[DFT-PBEsol] CaMg2Hg3O6 in C2/m: calculated electronic band gap = 2.09 eV
[DFT-HSE06] NbMn8Ru3 in P3m1: calculated electronic band gap = 0.00 eV
[DD-r2SCANH] high-temperature BaSiO3, pressure: 3 GPa: calculated Eg^dir = 8.487 eV
[TM] Hf5Mo4 in P-3m1: N(E) within ~0.2 eV of EF = 1.162 states/eV per atom